DFT results

When a near-interface C dangling bond with three Si back-bonds at SiO2 on both polar faces of 4H-SiC, in model 3 (0.8 Å into the 4H-SiC from interface 2, the C face, (000-1), of 4H-SiC against SiO2, total charge 0, reaction: C• + H2 → C-H + H) is calculated with HISS (remark: one path at one site in one model; the same calculation in HSE06 missed its lab check), the energy of the initial state relative to the neutral dangling bond alone and H2 in the gas is 0.21 eV, the energy of the transition state relative to the neutral dangling bond alone and H2 in the gas is 0.89 eV, the energy of the final state relative to the neutral dangling bond alone and H2 in the gas is 0.23 eV and the reaction energy from separated reactants to separated products is 0.10 eV.
We ran HISS on a •N≡Ga3 center near the Si3N4 interface with polar GaN surfaces (0.9 Å into the GaN from interface 2, the N face, (000-1), of GaN against Si3N4, total charge 0, reaction: N• + H2 → N-H + H) (remark: one path at one site in one model; the released atom ends up bonded, not free; the start is hardly a minimum; not checked against measurements) and found that its energy of the initial state relative to the neutral dangling bond alone and H2 in the gas is 0.74 eV.
When a Si dangling bond (backed by three Si, a centre of the Pb family) near the interface of SiO2 layer on Si(001) (model no. 3) (0.9 Å into the Si from interface 1, total charge 0, reaction: Si• + H2 → Si-H + H) is calculated with LC-ωPBE (remark: one path at one site in one model; the released atom ends up bonded, not free; the same calculation in HSE06 missed its lab check), the energy of the initial state relative to the neutral dangling bond alone and H2 in the gas is 0.12 eV, the energy of the transition state relative to the neutral dangling bond alone and H2 in the gas is 1.14 eV, the energy of the final state relative to the neutral dangling bond alone and H2 in the gas is 0.73 eV and the reaction energy from separated reactants to separated products is 0.96 eV.
We ran r²SCAN+rVV10 on a •N≡Ga3 center near the SiO2 interface with polar GaN surfaces (0.8 Å into the GaN from interface 2, the N face, (000-1), of GaN against SiO2, total charge 0, reaction: N• + H2 → N-H + H) (remark: one path at one site in one model; not checked against measurements) and found that its energy of the initial state relative to the neutral dangling bond alone and H2 in the gas is -0.12 eV, its energy of the final state relative to the neutral dangling bond alone and H2 in the gas is -0.46 eV and its reaction energy from separated reactants to separated products is -0.31 eV.
When a Si dangling bond (backed by three Si) near the interface of HfO2/SiO2 on Si(001) (model 2) (0.6 Å into the Si from interface 1, the upper (001) face of Si against SiO2, total charge 0, reaction: Si• + H2 → Si-H + H) is calculated with RPBE (remark: one path at one site in one model; the same calculation in HSE06 missed its lab check), the energy of the initial state relative to the neutral dangling bond alone and H2 in the gas is 0.10 eV, the energy of the transition state relative to the neutral dangling bond alone and H2 in the gas is 1.37 eV and the reaction energy from separated reactants to separated products is 1.26 eV.
We ran HISS on an undercoordinated Si atom with a dangling bond and bonds to one Ge and two Si near the interface of nitrogen-incorporated SiO2 on Si0.75Ge0.25(110) constrained in plane to the Si lattice (0.6 Å into the Si0.75Ge0.25 from interface 1, total charge 0, reaction: Si• + H2 → Si-H + H) (remark: one path at one site in one model; the released atom ends up bonded, not free; an end point may not be fully relaxed; the same calculation in HSE06 missed its lab check) and found that its energy of the initial state relative to the neutral dangling bond alone and H2 in the gas is 0.26 eV and its reaction energy from separated reactants to separated products is 1.04 eV.
When a Si dangling bond (backed by three O) near the interface of SiO2 on Si0.5Ge0.5(001) strained to Si (3.6 Å into the amorphous SiO2 from interface 2, total charge 0, reaction: Si• + H2 → Si-H + H) is calculated with HISS (remark: one path at one site in one model; the same calculation in HSE06 missed its lab check), the energy of the initial state relative to the neutral dangling bond alone and H2 in the gas is 0.01 eV, the energy of the transition state relative to the neutral dangling bond alone and H2 in the gas is 0.48 eV, the energy of the final state relative to the neutral dangling bond alone and H2 in the gas is 0.24 eV and the reaction energy from separated reactants to separated products is 0.22 eV.